Task: estimate the r²SCAN result for CaRu2Ga2C [P4/mmm].
Answer: optical dielectric constant (real part, 633 nm) -0.97 and optical dielectric constant (imaginary part, 633 nm) 19

Q: What does r2SCAN+rVV10 give for RbAg2Br4 [P42/mmc]?
A: The optical dielectric constant (real part, 633 nm) is -0.15 and the optical dielectric constant (imaginary part, 633 nm) is 3.5.

Q: What does r²SCAN give for Zn5Au4Pd [No. 123]?
A: The optical dielectric constant (real part, 633 nm) is -13 and the optical dielectric constant (imaginary part, 633 nm) is 5.3.

Q: What does r²SCAN give for Bi4InPd15 [No. 123]?
A: The optical dielectric constant (real part, 633 nm) is -9.2 and the optical dielectric constant (imaginary part, 633 nm) is 37.

Q: What does r²SCAN give for Au2Ag3Sr2 [No. 12]?
A: The optical dielectric constant (real part, 633 nm) is -10 and the optical dielectric constant (imaginary part, 633 nm) is 13.

Q: What does r²SCAN give for In2ZrMg [No. 65]?
A: The optical dielectric constant (real part, 633 nm) is 2.9 and the optical dielectric constant (imaginary part, 633 nm) is 22.

Q: What does r2SCAN+rVV10 give for Ta2Te3 [No. 12]?
A: The optical dielectric constant (real part, 633 nm) is 9.4 and the optical dielectric constant (imaginary part, 633 nm) is 13.

Q: What does r²SCAN give for Ni2WSi3 [No. 26]?
A: The optical dielectric constant (real part, 633 nm) is 9.7 and the optical dielectric constant (imaginary part, 633 nm) is 17.